crystal, system, method, remark, log10 of the uptake rate on Ru(0001) over that on HfO2 (150 °C), log10 of the uptake rate on Ru(0001) over that on HfO2 (250 °C), log10 of the uptake rate on Ru(0001) over that on HfO2 (350 °C)
pristine Ru(0001) compared to a-HfO2 with a surface OH density of 6.7 per nm², "initial uptake of HfI4 after the inhibitor butanal (100 Pa; a layer with a one-molecule gap in each cell wherever it stays), p_precursor = 10 Pa", transition-state theory on optB88-vdW//r²SCAN+rVV10 (no better than guessing on published processes), "r2SCAN+rVV10 missed its lab check on sticking probabilities; first steps on ideal surfaces, not a film's selectivity; one patch of a glass that a learned potential made; this approach missed its lab check on selectivity; uptake on HfO2 is rough; uptake on Ru(0001) may be too high", 0.0, 0.0, 0.0